First-principles data

Ti-doped monoclinic HfO$_2$ (P21/c) with 12.5% of cation sites substituted, polar-phase (111) in-plane lattice, ε$_∥$ = -2%, this phase in its lowest-energy epitaxial orientation, single quasirandom Hf$_{28}$Ti$_4$O$_{64}$ supercell
functional: r²SCAN+rVV10
remark: the monoclinic phase is strongly distorted
average bond length of Ti: 1.972 angstrom

clean ($\bar{1}$11)-oriented monoclinic HfO$_2$ surface, Si atom (in C3H9OSi; bonded to O and 3 C) of reacted SiMe3(OH) (split into C3H9OSi (on Hf) and H (on O)), 0.76 nm⁻² coverage
functional: r²SCAN ΔSCF on r²SCAN+rVV10 geometries
remark: its lab check passed, but had no case like this; other products may be lower
Si 2p3/2 binding energy (referenced to the vacuum level of the adsorbate-free surface, calibrated to one measured line): 105.43 eV

AlSb [F-43m], recoiling Sb atom, bonded to 4 Al, 144-atom cell at 0 K, kicked along [-0.2 -1 -0.57], 29° from pointing at a bonded neighbour, on a line that passes 1.3 Å from the Al atom 2.3 Å ahead
functional: r²SCAN molecular dynamics
remark: not checked against measurements; from the kinematics of one head-on collision with a free atom
minimum incident Xe ion energy to transfer the threshold displacement energy (any surviving defect): 16.4 eV
minimum electron kinetic energy to reach the recoil threshold for any residual lattice damage: 580 keV

α-cristobalite SiO2(101) with 4.9 single silanols per nm², etch step (*NH)SiF2(CH3) + HCl(g) → *NH2 + SiClF2(CH3)(g) (HCl breaking the last Si-N back bond), 1.63 nm² cell
functional: r²SCAN+rVV10
remark: this method missed its lab check on barriers; a higher saddle may lie on the way; the saddle covers only a later part of the step
E$_{act}$ (adsorbed reactants → TS): 0.40 eV
E$_{TS}$ (relative to separated reactants): 0.08 eV
overall E$_a$ (max. rise from any state to a later one, incl. desorption): 0.49 eV

cubic C1 V1 [Fm$\bar{3}$m], O bound to the C vacancy, O neighboring 6 V, incl. C vacancy formation, μ_O from O$_2$(g), μ_C from pure C
functional: r²SCAN+rVV10 on rescaled r²SCAN geometries
remark: not checked against measurements; run without spin, though r2SCAN would give the crystal moments
heat of solution without zero-point correction: -3.48 eV
energy of solution corrected for zero-point vibrations using r2SCAN frequencies: -3.47 eV

low-density non-crystalline InGaZnO$_4$ (mass density 4.75 g/cm³), O atom (neighbours Zn at 1.89 Å (which has 3 O), Zn at 1.89 Å (4 O), In at 2.11 Å (4 O); 4.36 Å from the defect) at an O vacancy holding one H (charge 0; as H on metal; the missing O was bonded to 3 In; nearest metals In at 2.2 Å, In at 2.3 Å, In at 2.4 Å, Zn at 3.2 Å and In at 3.7 Å)
functional: DFT (r2SCAN)
remark: a learned potential made the glass; it may ionize in a larger cell; this form is never the stable one in HSE06
l = 0 component of the spin population in the atom's PAW augmentation sphere: 0.004 electrons
p-orbital spin population in the atom's PAW sphere: 0.036 electrons

clean Co(0001), ordered monolayer of the carboxylic acid C13H23F3O2 (R-COOH → RCOO* + ½ H2, R = 12,12,12-trifluorododecyl), grafting density 3.81 molecules/nm², 1 per simulation cell
functional: BEEF-vdW on rev-vdW-DF2 geometries
remark: not checked against measurements; uncertain by about 0.2 μB
adsorption-induced change in the spin magnetic moment of the ferromagnetic slab: 0.0 μB per molecule

IrO2 [P42/mnm], Pd on O's site
functional: optB86b-vdW on r²SCAN geometries
remark: not checked against measurements
E$_{sol}$(Pd) vs. bulk Pd and O$_2$: 6.21 eV

cubic Ag [Fm$\bar{3}$m], Ti impurity
functional: DFT (r2SCAN)
remark: this method missed its lab check on differences between solutes
activation energy for vacancy-mediated diffusion at equilibrium, referenced to the most stable site: 1.55 eV

gas-phase dissociative ionization e⁻ + NbF4(NEtMe) → NbF4 + NEtMe⁺ (rearranged) + 2 e⁻
functional: B2GP-PLYP-D3(BJ)//ωB97X-D3(BJ)
remark: not checked against measurements
E$_{th}$ (thermochemical, 0 K): 8.41 eV

monoclinic Ga$_2$O$_3$, complex formed by an O monovacancy and an Al-on-Ga substitution, Ga site: 6-fold O coordination, mean distance 2.00 Å, O site: 3-fold Ga coordination, mean distance 1.87 Å, net moment 1 μB (q = +1) and 0 μB (q = 0), metastable geometry for q = +1
functional: HISS
remark: one charge is never the lowest (negative U); the pair isn't bound at some charges; the host also self-traps holes; such values missed their lab check
emission linewidth at 0 K for hole capture by the 0 charge state: 0.54 eV

a-HfO$_2$/a-InGa$_3$Zn$_2$O$_8$ stack, O vacancy with added H (charge +3; 4.2 Å into the amorphous InGa3Zn2O8 from the interface; nearest its centre are H at 0.0 Å, O at 1.0 Å and Ga at 2.4 Å) in a stack
functional: PBEsol on HSE06 geometries
remark: atoms' shifts narrowly missed their lab check; one small model of the interface; includes a wider rearrangement of the stack; atoms move off their sites; the passivant doesn't stay bonded at the defect
defect-induced Ga 2p core-level binding-energy shift without final-state effects, for an individual atom 2.5 Å from the defect centre: 0.36 eV
defect-induced O 1s core-level binding-energy shift without final-state effects, for an individual atom 2.7 Å from the defect centre: 0.28 eV
defect-induced In 3d core-level binding-energy shift without final-state effects, for an individual atom 2.8 Å from the defect centre: 0.46 eV
defect-induced O 1s core-level binding-energy shift without final-state effects, for an individual atom 2.9 Å from the defect centre: 0.04 eV
defect-induced Ga 2p core-level binding-energy shift without final-state effects, for an individual atom 3.1 Å from the defect centre: 0.46 eV
initial-state O 1s BE shift due to the defect for the atom with the lower of 2 distinct values 3.1 Å from its center: 0.13 eV

AlP (F-43m) with 6.25% of the P atoms replaced by C (1.5×10²¹ cm⁻³), without spin-orbit coupling, periodic arrangement of neutral dopant atoms, undoped bulk r2SCAN cell dimensions
functional: HSE06 on r²SCAN geometries
remark: not checked against measurements
shift of the lowest split CBM level upon doping: 0.055 eV
unfolding weight of the lowest-energy CBM sublevel: 66 %
ΔE$_C$ on doping, 2nd-lowest sublevel of the split edge: 0.244 eV
unfolded spectral weight of the second-lowest component of the split conduction band minimum: 32 %

amorphous 2:1:2 indium-gallium-zinc oxide, In atom (bonded to 4 O; 3.92 Å from the defect) at interstitial H (charge -1; as H on metal; nearest metals Zn at 1.7 Å, Ga at 2.0 Å, Zn at 2.0 Å, Ga at 3.1 Å and Zn at 3.2 Å)
functional: DFT (r2SCAN)
remark: such values missed their lab check, which had only other elements; a learned potential made the glass; usually not the lowest form at this charge
¹¹⁵In NMR quadrupolar coupling parameter C_Q: 278 MHz
quadrupolar asymmetry parameter η$_Q$: 0.34

bare GaN(10-10), surface Ga atom (bonded to 3 N, and to C of the adsorbate; 0.2 Å above the adsorbate-free surface's top heavy atom) beside reacted AlMe2Cl (split into CH3AlCl (on Ga and N) and CH3 (on Ga)), coverage 1.01 per nm²
functional: HSE06 ΔSCF on r²SCAN+rVV10 geometries
remark: its lab check passed, but had no case like this; other products may be lower
E$_B$(Ga 2p3/2) − E$_B$(substrate Ga 2p3/2): 0.03 eV

tetragonal ZrO$_2$ (P42/nmc), epitaxially strained to the (101) plane of the polar phase at +3% biaxial strain, in its own lowest-energy orientation
functional: HSE06 on r²SCAN+rVV10 geometries
remark: not checked against measurements; the tetragonal cell is distorted, and is tetragonal only on average
energy of the highest filled state with respect to the polar Pca2_1 film's, with the anions as the alignment reference: -0.21 eV
ΔE$_{CBM}$ vs polar Pca21 film (anion alignment): 0.10 eV

polar orthorhombic ZrO$_2$ (space group 29) with cation-site Ho at 18.8% and compensating O vacancies on 4.69% of the O sublattice, zero stress, one Zr$_{26}$Ho$_6$O$_{61}$ special quasirandom structure (SQS)
functional: r²SCAN+rVV10
remark: the polar phase is strongly distorted; a more distorted form of the stress-free polar phase is lower
volume per cation site: 34.69 Å^3
⟨δ$_{polar}$⟩ of the anions from fluorite sites: 0.179 angstrom

h-BN [P63/mmc], vacancy of N, net spin 1 μB at charge 0 and 0 μB at charge -1
functional: DFT (r2SCAN)
remark: such values missed their lab check
structural relaxation energy of the q = 0 state from the atomic positions of the q = -1 state: 0.76 eV
Huang–Rhys factor in charge state 0, starting from the geometry of charge state -1: 17
effective phonon energy ħΩ in charge state 0, along the 0/-1 configuration coordinate: 39 meV
structural relaxation energy of the q = -1 state from the atomic positions of the q = 0 state: 0.58 eV
Huang–Rhys factor in charge state -1, starting from the geometry of charge state 0: 13
effective phonon energy ħΩ in charge state -1, along the 0/-1 configuration coordinate: 37 meV

wurtzite AlN [P6$_3$mc], complex formed by a N monovacancy and a Hf-on-Al substitution, charge +1, spin 1/2, about Cs symmetry, nucleus: Al with 3 N at 1.86 to 1.89 Å, 2.98 Å from the atom with the most spin
functional: hybrid DFT (HSE06)
quadrupole coupling constant C$_Q$(²⁷Al): 14.4 MHz
electric field gradient asymmetry parameter: 0.31
spin-up minus spin-down electron count in the atom's Voronoi cell: 0.035 electrons
local s-channel spin population (PAW-sphere projection): -0.003 electrons
p-orbital spin population in the atom's PAW sphere: -0.004 electrons
d-orbital spin population in the atom's PAW sphere: 0.005 electrons

zincblende GaAs, complex formed by a Ga monovacancy and an As-on-Ga antisite, charge 0, spin 1/2, about C1 symmetry, nucleus: Ga with 4 As at 2.43 to 2.52 Å, 2.43 Å from the atom with the most spin
functional: DD-PBE0 on HSE06 geometries
remark: probably depends on the cell's size
spin-up minus spin-down electron count in the atom's Voronoi cell: 0.016 electrons

amorphous GaZnO_x (Ga/Zn = 1/2), O atom (bonded to 1 Ga and 3 Zn; 3.97 Å from the defect) at an O vacancy holding one H (charge +1; as H on metal; the missing O was bonded to 1 Ga and 3 Zn; nearest metals Ga at 1.7 Å, Zn at 2.2 Å, Zn at 2.3 Å, Zn at 2.6 Å and Zn at 3.4 Å)
functional: DFT (r2SCAN)
remark: not checked against measurements; a learned potential made the glass; without the cell's charged background, about 0.2 eV higher per unit of positive charge; with the core hole its sign may differ
O 1s binding energy shift without final-state effects, relative to the O average in the defect-free film: 0.07 eV
initial-state chemical shift of the O 1s XPS binding energy from the same atom's defect-free value: 0.10 eV

5-coordinate surface site on α-AlF$_3$(01$\bar{1}$2), reaction Al(N2H4)* + N2H4(g) → Al(N2H4)2* at a top Al atom (originally bonded to 5 F), lateral cell area of 1.92 nm²
functional: ωB97M-V//r²SCAN+rVV10
remark: not checked against measurements; a state may be metastable
reaction energy of ligand uptake: -0.85 eV

Hf1 O4 Zr1 [Pc], complex formed by a H interstitial defect and a Ta-on-Hf substitution, polar orthorhombic phase, alternating Hf/Zr (001) layers, charge state -2
functional: DFT (r2SCAN)
Bader atomic charge at a single O site (distance to defect centre: 4.3 Å): -1.34 e
Bader atomic charge at a single O site (distance to defect centre: 4.6 Å): -1.34 e
Bader atomic charge at a single Hf site (distance to defect centre: 4.7 Å): 2.65 e
Bader atomic charge at a single Zr site (distance to defect centre: 4.7 Å): 2.65 e

BPSG dielectric containing three boron and two phosphorus atoms per 14 silicon atoms (represented by Si$_{28}$B$_6$P$_4$O$_{75}$), reaction P-O + HBr → P-Br + H-O of one molecule with one P-O bond, one representative bond, r = 1.56 Å, attacked atom P (neighbors O ×4), leaving atom O (neighbors P ×1, Si ×1, bond angle 143°)
functional: transition-state theory on r²SCAN+rVV10
remark: not checked against measurements; the glass is a bond-switching model; rough, as the saddle's unstable mode wasn't resolved; no tunnelling or back reaction
log10 of the pre-exponential factor in s⁻¹ at 25 °C, including the zero-point contribution: 10.8
log10 of the pre-exponential factor in s⁻¹ at 400 °C, including the zero-point contribution: 11.2
log10 of the pre-exponential factor in s⁻¹ at 900 °C, including the zero-point contribution: 11.3

gaseous hydrogen cyanide (HCN), N atom (bonded to C), molecule in vacuo
functional: all-electron r²SCAN ΔSCF on r²SCAN+rVV10 geometries
N 1s binding energy shift relative to N bonded to 3 H in gas-phase NH$_3$: 1.18 eV

hydroxylated w-ZnO(0001) with a bridging OH coverage of 5.6 nm⁻², surface O atom (bonded to H and 2 Zn; accepting an H bond from O; 0.3 Å above the adsorbate-free surface's top heavy atom) beside intact adsorbed SiH2Cl2, 0.92 nm⁻² coverage
functional: r²SCAN ΔSCF on r²SCAN+rVV10 geometries
remark: its lab check passed, but had no case like this; the slab has an unscreened polarization field; the slab's own field lowers the top's lines by roughly 0.2 eV against the substrate's; at best metastable, as a reacted form is lower; a bond of the surface opens
O 1s binding energy (referenced to the vacuum level of the adsorbate-free surface, calibrated to one measured line): 534.49 eV
E$_B$(O 1s) − E$_B$(substrate O 1s): 1.22 eV
O 1s XPS shift due to initial-state effects, measured from the substrate's own peak: 0.12 eV

4H-SiC, complex formed by a Si-on-C antisite and a Mg-on-Si substitution, 4H polytype, charge +3, Cs symmetry, atom: the defect's Si, with 4 C, 1 Mg and 3 Si as neighbours
functional: DFT (r2SCAN)
Einstein frequency along the stiffest axis (all other atoms fixed): 559 cm⁻¹
middle principal Einstein frequency of the atom with the rest of the lattice held fixed: 527 cm⁻¹
Einstein-oscillator wavenumber ν̃_E for one atom vibrating along its axis of smallest force constant in an otherwise rigid lattice: 480 cm⁻¹

rhombohedral Bi$_2$Se$_3$, Na-on-Bi substitution, under the most favourable growth conditions for the dopant, Δμ_Na = -2.33 eV and Δμ_Bi = -1.09 eV relative to the elemental phases
functional: r²SCAN+rVV10 with HSE06 band edges + a hydrogenic model with r²SCAN's band mass
remark: not checked against measurements
formation energy at the VBM for charge state 0: 1.36 eV
formation energy at the VBM for charge state -1: 1.36 eV

amorphous InGaO_x (In/Ga = 1/2), O atom (bonded to 1 In and 2 Ga; 3.98 Å from the defect) at an O vacancy holding one H (charge -1; as H on metal; the missing O was bonded to 2 In and 2 Ga; nearest metals In at 1.8 Å, Ga at 2.0 Å, In at 2.1 Å, Ga at 2.5 Å and Ga at 3.7 Å)
functional: HSE06 on r²SCAN geometries
remark: such values missed their lab check; a learned potential made the glass; metals trap two of the electrons, and in HSE06 such forms are almost never as stable as charge +1
¹⁷O quadrupole coupling constant (C_Q): 5.37 MHz

diamond cubic Si, complex formed by a substitutional In atom and a substitutional Au atom, most favourable atomic arrangement for each defect charge
functional: hybrid DFT (HSE06)
remark: the spin is unsure
(0/-1) defect level above the top of the valence band: 0.66 eV
pressure derivative of the (0/-1) level position above the valence-band maximum: -3 meV/GPa
rate of change with pressure of E$_C$ − E$_T$ for the (0/-1) level: -14 meV/GPa

clean bixbyite Y$_2$O$_3$(111) surface, surface O atom (bonded to H and 3 Y; 0.2 Å above the adsorbate-free surface's top heavy atom) beside reacted HCl (split into Cl (on Y) and H (on O)), 0.52 nm⁻² coverage
functional: r²SCAN on r²SCAN+rVV10 geometries
remark: other products may be lower
ground-state QTAIM charge of O: -1.42 e
QTAIM charge of O in the presence of the core hole, including the hole's charge: -0.85 e

AlH(CH$_3$)$_2$* → Al(CH$_3$)$_2$* + H* on Cl-precovered, Al-terminated Al$_3$Ti(110) (10.0 Cl/nm²), simulation cell of 1.4 nm² in the surface plane
functional: harmonic transition-state theory on rev-vdW-DF2
remark: this method missed its lab check on clean surfaces' barriers; the layer has a lower arrangement that the search missed; the barrier may be far too high, as the path may not begin at the reactant's lowest pose; the saddle has no imaginary mode on a rigid slab; the surface itself rearranges; may include a further rebuilding of the surface; any barrier to entering the layer is left out
base-10 logarithm of the reaction probability per incident gas molecule at 300 °C, if not blocked by the layer: 0.0